Simulation summary

[DFT-r2SCAN] interstitial O2 in a-InGaZnO4 (cooling rate 270 K/ps), charge -1, as a superoxide ion, with O bonded to In at 2.57 Å, In at 2.58 Å, and O bonded to Zn at 2.27 Å, In at 2.37 Å (remark: a learned potential made the glass): bond distance R_O–O = 1.331 Å, highest harmonic vibrational frequency of the defect atoms (host fixed) = 1147 1/cm, average Bader charge of those O atoms = -0.41 e